Simulation summary

DFT-PBEsol run on UAsS in I4/mmm, #139, (100)-oriented surface, t_film = 7.6 Å finished: E_surf = 1.1 J m-2
hybrid DFT (HSE06) run on ScO2 (scandium dioxide) in C2/m, #12, (010)-oriented surface, t_film = 5.0 Å finished: E_surf = 1.5 J m-2
hybrid DFT (HSE06) run on ordered Mg0.5Cd0.5Te in Pmn21, #31, neutral missing Mg atom (v_{Mg}), 32-site supercell (remark: doubtful: the run may have ended in a false, metastable or unconverged electronic or spin state) finished: calculated E_LUMO − E_HOMO = 0.000 eV
DFT (r2SCAN) run on CrAu2 in I4/mmm, neutral Au-on-Cr antisite, 24-atom cell finished: DOS within ~0.4 eV of EF = 0.475 states/eV per atom, spin polarization near the Fermi level = 13.18 %, total spin moment ms of the cell = 4.042 μB, maximum spin magnetic moment on a single atom = 3.825 μB
hybrid DFT (HSE06) run on CoSn in P63/mmc, (10-10) surface, 13.3 Å film (remark: doubtful: it includes the strain energy of another functional's geometry) finished: E_surf = 1.4 J m-2
hybrid DFT (HSE06) run on ordered Ta0.5Nb0.5Pd6Zn in I4/mmm, #139 finished: transverse acoustic velocity vT in polycrystalline form = 2.676 km s⁻¹, Debye temperature ΘD from the average sound velocity = 361.4 K
hybrid DFT (HSE06) run on WMo2Ge6 (tungsten molybdenum germanide) in Immm, #71, (010)-oriented surface, t_film = 4.1 Å finished: calculated VBM–CBM gap = 0.0 eV
HSE03 run on TiV5 intermetallic in Cmmm, #65, (100)-oriented surface, t_film = 10.8 Å finished: vacuum work function = 4.8 eV